Simulation summary

At the ωB97X-D3(BJ) level, gaseous TaHCl4 (name: tetrachlorohydridotantalum) shows a largest chlorine–tantalum–hydrogen bond angle of 119 deg.